compound  space group  functional  theoretical minimum direct band gap [eV]
gold trichloride  P21/c  PBE0@PBE  3.279